## bare m-HfO2(001) surface, surface Hf atom (bonded to 5 O, and to Cl of the adsorbate; 0.9 Å below the adsorbate-free surface's top heavy atom; one of 2 alike) beside reacted TiCl4 (split into Cl3Ti (on Hf and O) and Cl (on Hf)), coverage 0.95 per nm²
r2SCAN on r2SCAN+rVV10 geometries results
remark: the surface is metastable, as it has a lower form; other products may be lower
ground-state q_Bader(Hf): 2.55 e
final-state Bader charge of Hf, including the core-hole charge: 2.70 e
spread of the Hf 4f7/2 initial-state shifts across like atoms (highest minus lowest): 0.31 eV